| Formula | Symmetry | System | Theory | Remark | Result |
|---|---|---|---|---|---|
| monoclinic hafnium(IV) oxide | P2<sub>1</sub>/c | Si–O complex (Si<sub>Hf</sub>–O<sub>i</sub>) | DFT (r2SCAN) | - | association energy ((Si<sub>Hf</sub>-O<sub>i</sub>)<sup>+</sup> formed from Si<sub>Hf</sub><sup>0</sup> + O<sub>i</sub><sup>+</sup>, isolated defects minus complex) 1.07 eV; association energy ((Si<sub>Hf</sub>-O<sub>i</sub>)<sup>0</sup> formed from Si<sub>Hf</sub><sup>0</sup> + O<sub>i</sub><sup>0</sup>, isolated defects minus complex) 0.86 eV; association energy ((Si<sub>Hf</sub>-O<sub>i</sub>)<sup>2-</sup> formed from Si<sub>Hf</sub><sup>0</sup> + O<sub>i</sub><sup>2-</sup>, isolated defects minus complex) 0.98 eV |
| wurtzite AlN | P63mc | Ge on Al's site next to Mg on Al's site | hybrid DFT (HSE06) | - | association energy ((Ge<sub>Al</sub>-Mg<sub>Al</sub>)<sup>+</sup> formed from Ge<sub>Al</sub><sup>+</sup> + Mg<sub>Al</sub><sup>0</sup>, isolated defects minus complex) 0.13 eV; association energy ((Ge<sub>Al</sub>-Mg<sub>Al</sub>)<sup>0</sup> formed from Ge<sub>Al</sub><sup>+</sup> + Mg<sub>Al</sub><sup>-</sup>, isolated defects minus complex) 0.59 eV; association energy ((Ge<sub>Al</sub>-Mg<sub>Al</sub>)<sup>2-</sup> formed from Ge<sub>Al</sub><sup>-</sup> + Mg<sub>Al</sub><sup>-</sup>, isolated defects minus complex) -0.28 eV |
| zinc-blende GaAs | F-43m | B on Ga's site next to N on As's site | hybrid DFT (HSE06) | B_Ga–N_As(-2) has rearranged away from the named sites | association energy (Fermi level at the conduction band minimum, isolated defects minus complex) 0.46 eV |
| 4H-carborundum | - | B–Sc complex (BC–ScSi) | hybrid DFT (HSE06) | B_C–Sc_Si can rearrange into a lower defect | association energy ((B<sub>C</sub>-Sc<sub>Si</sub>)<sup>0</sup> formed from B<sub>C</sub><sup>0</sup> + Sc<sub>Si</sub><sup>0</sup>, isolated defects minus complex) 1.50 eV; association energy ((B<sub>C</sub>-Sc<sub>Si</sub>)<sup>-</sup> formed from B<sub>C</sub><sup>0</sup> + Sc<sub>Si</sub><sup>-</sup>, isolated defects minus complex) 0.63 eV; association energy ((B<sub>C</sub>-Sc<sub>Si</sub>)<sup>2-</sup> formed from B<sub>C</sub><sup>-</sup> + Sc<sub>Si</sub><sup>-</sup>, isolated defects minus complex) -1.16 eV |
| monoclinic gallium sesquioxide | - | C–S complex (CO–SO) | PBE0 | C_O–S_O(+6) may not be converged; the host may rearrange around C_O–S_O(+6) | association energy ((C<sub>O</sub>-S<sub>O</sub>)<sup>6+</sup> formed from C<sub>O</sub><sup>4+</sup> + S<sub>O</sub><sup>2+</sup>, isolated defects minus complex) -1.05 eV |
| baddeleyite (zirconium(IV) oxide) | - | Al–Ta complex (AlZr–TaZr) | hybrid DFT (HSE06) | the host may rearrange around Al_Zr–Ta_Zr(+2); the host may rearrange around Al_Zr(+1) | association energy ((Al<sub>Zr</sub>-Ta<sub>Zr</sub>)<sup>2+</sup> formed from Al<sub>Zr</sub><sup>+</sup> + Ta<sub>Zr</sub><sup>+</sup>, isolated defects minus complex) -0.02 eV |
| α-quartz germanium(IV) oxide | P3<sub>1</sub>21 | Y–vacancy complex (YGe–VO) | DFT (r2SCAN) | Y_Ge can rearrange into a lower defect | association energy ((Y<sub>Ge</sub>-Va<sub>O</sub>)<sup>+</sup> formed from Y<sub>Ge</sub><sup>-</sup> + Va<sub>O</sub><sup>2+</sup>, isolated defects minus complex) 2.63 eV |
| β-trisilicon tetranitride | - | Si–Ti complex (SiN–TiSi) | hybrid DFT (HSE06) | some electrons of Si_N–Ti_Si(-4) may be the host's own; Si_N–Ti_Si(-4) may not be converged | association energy ((Si<sub>N</sub>-Ti<sub>Si</sub>)<sup>4-</sup> formed from Si<sub>N</sub><sup>-</sup> + Ti<sub>Si</sub><sup>2-</sup> + e⁻, isolated defects minus complex) -0.08 eV |